vacancy-ordered double perovskite rubidium hexabromotitanate(IV), (331) surface, terminated by 2 Br (out of RbBr<sub>3</sub>), with RbBr (out of RbBr<sub>3</sub>) and Ti beneath, from the bulk band edges; r2SCAN+rVV10; ionization potential: 6.62 eV
Sr<sub>2</sub>CaO<sub>3</sub> (No. 164), (10-11) surface, terminated by half a plane of Ca, with O beneath; r2SCAN meta-GGA; energy of occupied surface states above the valence band maximum: 0.12 eV; lowest empty surface level below the bottom of the conduction band: 1.28 eV; direction-averaged surface stress (tensile positive): 0.1 N/m
LaCoC<sub>2</sub> (No. 9), (010) surface, C-terminated, with LaCoC beneath; r2SCAN meta-GGA; γ<sub>surf</sub>: 1.35 J/m2
La<sub>2</sub>Ti<sub>2</sub>SiO<sub>9</sub> (No. 12), lanthanum-site vacancy, site 4i at 0.11 0 0.69, in the growth that favours it most; r2SCAN with HSE06 band edges; energy of formation for net charge +2 with the electron chemical potential at the VBM: 2.01 eV; energy of formation for net charge +1 with the electron chemical potential at the VBM: 3.64 eV; energy of formation for net charge 0 with the electron chemical potential at the VBM: 5.15 eV; energy of formation for net charge -1 with the electron chemical potential at the VBM: 6.55 eV; energy of formation for net charge -2 with the electron chemical potential at the VBM: 8.10 eV; energy of formation for net charge -3 with the electron chemical potential at the VBM: 9.77 eV
Ba13Sn8Si6As22 (I-42m), O on As's site, site 8g at 0.19 0 0.5, in the growth that favours it most; r2SCAN+rVV10 with HSE06 band edges (remark: further charges may be stable); energy of formation for net charge +1 with the electron chemical potential at the VBM: 0.75 eV; energy of formation for net charge -1 with the electron chemical potential at the VBM: 2.91 eV
Ag<sub>6</sub>Mo<sub>10</sub>O<sub>33</sub> (No. 2); r2SCAN with HSE06 band edges; p-type doping limit above the VBM: 1.46 eV; depth of the n-type pinning level below E<sub>C</sub>: 0.89 eV
wurtzite-stannite Cu<sub>2</sub>MgSiSe<sub>4</sub>, silicon-site aluminum; r2SCAN with HSE06 band edges; (-/0) thermodynamic transition level above the valence band edge: 0.11 eV; (-/0) thermodynamic transition level below the conduction band edge: 1.99 eV
ZnGa<sub>2</sub>SiAs<sub>4</sub> (No. 121); r2SCAN meta-GGA; nearest-neighbour Si–As distance: 2.37 Å; nearest-neighbour Ga–As distance: 2.45 Å; nearest-neighbour Zn–As distance: 2.45 Å
magnesium metagermanate ilmenite, magnesium-site lithium, in the growth that favours it most; r2SCAN with HSE06 band edges (remark: further charges may be stable); energy of formation for net charge +1 with the electron chemical potential at the VBM: 2.00 eV; energy of formation for net charge 0 with the electron chemical potential at the VBM: 1.76 eV; energy of formation for net charge -1 with the electron chemical potential at the VBM: 3.27 eV
Nb<sub>2</sub>Ru (No. 164), (0001) surface, Nb-terminated, with Ru, Nb and Nb beneath and, on the other side, Ru-terminated, with Nb and Nb beneath; r2SCAN meta-GGA; surface energy γ̄ (mean of top and bottom surfaces): 2.64 J/m2; directionally averaged mean tensile surface stress f: 1.2 N/m
RbAg<sub>3</sub>S<sub>2</sub> (No. 12), silver-site cadmium, site 4i at 0.4 0 0.35, in the growth that favours it most; r2SCAN with HSE06 band edges; energy of formation for net charge +1 with the electron chemical potential at the VBM: -0.19 eV; energy of formation for net charge 0 with the electron chemical potential at the VBM: 0.93 eV; energy of formation for net charge -1 with the electron chemical potential at the VBM: 2.59 eV
14H-carborundum (No. 156), (10-10) surface, terminated by Si<sub>2</sub>C<sub>2</sub> (out of Si<sub>5</sub>C<sub>5</sub>), with Si<sub>4</sub>C<sub>4</sub> (out of Si<sub>5</sub>C<sub>5</sub>) and Si<sub>4</sub>C<sub>4</sub> beneath, from the bulk band edges; HSE06 hybrid DFT; ionization potential: 6.24 eV [measured: SiC (cubic, F-43m): ionisation energy 7 eV (photoemission threshold)]